First-principles data

[r2SCAN] Ge6Ir7Y4 (Im-3m), neutral point defect Ge_Ir (4-fold site), 34-atom cell: density of states N(E) averaged over approximately EF ± 0.4 eV = 0.252 states/eV per atom
[PBEsol] Ga2NAs (Cm), neutral Ga vacancy (next to 2 As and 2 N), 32-atom cell: density of states N(E) averaged over approximately EF ± 0.4 eV = 0.214 states/eV per atom
[r2SCAN] Co3MgRuZr3 (Cm): density of states N(E) averaged over approximately EF ± 0.4 eV = 0.491 states/eV per atom, spin polarization near the Fermi level = 16.05 %, largest local spin magnetic moment μ_spin = 1.230 Bohr magnetons, enthalpy of mixing ΔH_mix from the R-3m end members MgZr3Ru4 and MgZr3Co4 = 5.163 meV atom⁻¹
[HSE06] ZrPt6Zn5 (C2/m), neutral Zn vacancy (site 1 of 3), 36-atom cell (remark: doubtful): density of states N(E) averaged over approximately EF ± 0.4 eV = 0.201 states/eV per atom
[OFR2] WC-type NNb, point defect Cd_Nb, 1 in 18: density of states N(E) averaged over approximately EF ± 0.4 eV = 0.221 states/eV per atom
[PBEsol] Au4InSn2 (Pbam) (remark: doubtful): density of states N(E) averaged over approximately EF ± 0.4 eV = 0.321 states/eV per atom
[HSEsol] ordered ZrSe0.5S0.5 (Imma): density of states N(E) averaged over approximately EF ± 0.4 eV = 0.436 states/eV per atom
[PBEsol] AgIn3La3Rh2 (P31m), neutral point defect Rh_La, 27-atom cell (remark: doubtful: the average over energy may be far from the value at the Fermi level itself, and can even change the other way): density of states N(E) averaged over approximately EF ± 0.4 eV = 0.622 states/eV per atom
[SOGGA] LaIr2Si2 (P4/nmm): density of states N(E) averaged over approximately EF ± 0.4 eV = 0.553 states/eV per atom
[PBEsol] Fe2Si (P-3m1): density of states N(E) averaged over approximately EF ± 0.4 eV = 0.674 states/eV per atom, spin polarization near the Fermi level = 22.91 %, largest local spin magnetic moment μ_spin = 2.551 Bohr magnetons
[optB88-vdW] Ba2Ga4Pd3Pt (C222): density of states N(E) averaged over approximately EF ± 0.4 eV = 0.529 states/eV per atom
[PBEsol] Hf4GeC2S (P-6m2), neutral C interstitial, 32-atom cell: density of states N(E) averaged over approximately EF ± 0.4 eV = 0.245 states/eV per atom
[r2SCAN] AsLa2Te (R3m): density of states N(E) averaged over approximately EF ± 0.4 eV = 0.509 states/eV per atom
[r2SCAN] Ge2Sc5Te2 (Cmce), neutral point defect Sc_Ge, 36-atom cell: density of states N(E) averaged over approximately EF ± 0.4 eV = 0.835 states/eV per atom
[PBEsol] FeLa2MgS5Se (P1): density of states N(E) averaged over approximately EF ± 0.4 eV = 0.468 states/eV per atom, spin polarization near the Fermi level = -63.64 %, largest local spin magnetic moment μ_spin = 1.386 Bohr magnetons, enthalpy of mixing ΔH_mix from the R-3 end members MgLa2FeS6 and MgLa2FeSe6 = 0.815 meV atom⁻¹
[r2SCAN+SOC] Ca2Ge3NiPt4 (P-4m2): density of states N(E) averaged over approximately EF ± 0.4 eV = 0.608 states/eV per atom